Simulation summary

Crystal & System & Method & Remark & Bond length Si-H [Å] & Shortest bond length Si-Si [Å] & Longest bond length Si-Si [Å] & Bond length Si-Cl (to the adsorbate) [Å] \\
\hline
(2×1)-reconstructed Si(100) surface with each dimer atom capped by one H & surface Si atom (bonded to H and 2 Si, and to Cl of the adsorbate; level with the adsorbate-free surface's top heavy atom) beside reacted SnCl4 (split into Cl3Sn (on Si) and Cl (on Si)), surface coverage 0.85 nm⁻² & r²SCAN+rVV10 & other products may be lower & 1.49 & 2.33 & 2.34 & 2.06 \\